Compound & Symmetry & System & Method & Calculated bandgap energy [eV] \\
\hline
KAg2 & P63/mmc & - & HSE & 0.00 \\
CuIn3 & P2_1/m, #11 & (010) surface, 3.9 Å film & HSEsol & 0.00 \\